Simulation summary

Crystal	System	Theory	Remark	⁷¹Ga quadrupole coupling constant (C_Q) [MHz]
a-InGaZnO4 at a low density of 5.24 g/cm³	Ga atom (bonded to 4 O at 1.81 to 1.90 Å), defect-free, melt-quenched sample 6	LAK on r2SCAN geometries	such values missed their lab check; a learned potential made the glass	-15.3